Computed values

| Compound | Symmetry | Method | Remark | Reciprocal of the direction-averaged inverse hole effective mass [m_e] |
|---|---|---|---|---|
| Zn2MgS2Se | I-4m2, #119 | r2SCAN+D3(BJ) | - | 0.477 |
| PtSe2O8 | C2/m, #12 | optB88-vdW | - | 4.194 |
| SnBePAs | I2_12_12_1, #24 | LMBJ | - | 0.241 |
| Rb2TeCl6 (rubidium hexachlorotellurate) | I4/m, #87 | PBEsol | doubtful | 2.034 |